Computed values

hcp-Ru STGB (11$\bar{2}$1)[1$\bar{1}$00] with Ge solute, ground-state solute position, one solute per 0.84 nm² of boundary by DFT (r2SCAN) -> nearest Ru neighbor distance of the Ge solute 2.50 angstrom, Bader charge of the Ge solute 0.21 e, V$_{Vor}$(Ge solute) 13.9 Å3